Simulation summary

crystal	space group	method	shear modulus [GPa]	Young's modulus [GPa]	Poisson ratio	density [g/cm³]	hydrostatic bulk modulus [GPa]	universal anisotropy index
hexagonal NiRbBr3	P63/mmc, no. 194	r2SCAN+U+rVV10	6.1	16.6	0.37	4.49	21.2	18
orthorhombic PdMg2La	Cmcm, no. 63	DFT (r2SCAN)	24.9	65.1	0.31	5.13	56.0	1.2
La2GaAl2Ge	P-6m2	DFT (r2SCAN)	55.4	133	0.20	5.44	71.0	0.19
CaSc3In4	R-3m	DFT (r2SCAN)	22.5	60.0	0.34	5.57	60.7	11
monoclinic Ga2Cu3Ca2	C2/m, no. 12	DFT (r2SCAN)	28.0	73.0	0.30	5.14	60.5	1.9
tetragonal NiCoLaSi2	I-4m2, no. 119	DFT (r2SCAN)	81.2	199	0.23	6.37	120	0.37
monoclinic AuO	P21/c, no. 14	DFT (r2SCAN)	28.2	76.5	0.36	12	78.2	2.8
hexagonal GaSc4N3	P63/mmc, no. 194	DFT (r2SCAN)	113	271	0.20	4.47	151	0.03
orthorhombic RhCo5Mo2	Amm2, no. 38	DFT (r2SCAN)	120	308	0.28	10.2	232	0.15
orthorhombic Ru4MnNb3	Pmmm, no. 47	DFT (r2SCAN)	88.3	235	0.33	9.98	232	0.17
Ca2Pt3AuAl4	P-4m2	DFT (r2SCAN)	21.3	60.0	0.41	8.44	105	0.89
cubic ZrSi64	P-43m, no. 215	DFT (r2SCAN)	58.6	146	0.25	2.40	96.2	0.20
tetragonal ZnCaSrN2	I4mm, no. 107	DFT (r2SCAN)	41.2	105	0.28	4.18	76.9	1.0
CH3CsN2O	P212121	r2SCAN+rVV10	8.5	22.9	0.34	3.16	23.0	1.2
tetragonal PtPd3Se4	P42/m, no. 84	DFT (r2SCAN)	28.5	78.4	0.38	8.57	105	0.68
ThMn4Al8	I4/mmm	DFT (r2SCAN)	74.4	177	0.19	5.34	94.2	0.24